Computed values

Formula & Case & Theory & Remark & Adsorption energy before reaction (negative if bound) [eV] & Reaction energy (from the separated reactants to the product) [eV] \\
\hline
clean GaAs(001)-(2×4)β2 & reaction PH3(g) → PH2* + H* (dissociative adsorption) at the two atoms of one dimer (bare As and bare As), top dimer, 2.55 nm² surface cell & r²SCAN+rVV10 & not checked against measurements & -0.81 & 0.23 \\